{"compound": "ZrSnS4", "space_group": "P21/m", "system": "free-standing 2D crystal, 1L nanosheet", "method": "r2SCAN+D3(BJ)", "calculated smallest direct gap [eV]": 1.863}